Simulation summary

| compound | space group | case | method | result |
|---|---|---|---|---|
| SnGeSi$_4$ | #119 | strained +3.6% in shear between [110] and [001] | DFT (PBEsol) | lowest zone-center optical phonon frequency (negative if imaginary) 75.15 cm-1 |
| Hf$_2$SnTiO$_8$ | #35 | - | DFT (r2SCAN) | lowest zone-center optical phonon frequency (negative if imaginary) 91.79 cm-1 |
| In$_2$AlSb$_3$ | #156 | constrained to the In$_2$GaSb$_3$ lattice | DFT (PBEsol) | lowest zone-center optical phonon frequency (negative if imaginary) 23.39 cm-1 |
| MgWRh$_2$ | #123 | - | PET-OMat-S (machine-learned potential) | lowest zone-center optical phonon frequency (negative if imaginary) 133.5 cm-1 |
| Li$_2$InGaSe$_4$ | #82 | uniaxial strain ∥ [001]: +3% | DFT (r2SCAN) | lowest zone-center optical phonon frequency (negative if imaginary) 69.05 cm-1; average high-frequency dielectric constant 5.377; long-wavelength refractive index n$_∞$ averaged over polarisation directions 2.319; linear birefringence (e-ray index minus o-ray index) 0.104 |
| GaAl$_3$As$_3$Sb | #8 | - | DFT (PBEsol) | lowest zone-center optical phonon frequency (negative if imaginary) 54.05 cm-1 |
| hexagonal FeGe | P6/mmm | +3% biaxial strain in the (10-10) plane, other dimensions held | MACE-MPA-0 (machine-learned potential) | lowest zone-center optical phonon frequency (negative if imaginary) 97.67 cm-1 |
| GdScCu2O2Te2 | P4mm | - | DFT (r2SCAN) | lowest zone-center optical phonon frequency (negative if imaginary) 42.47 cm-1 |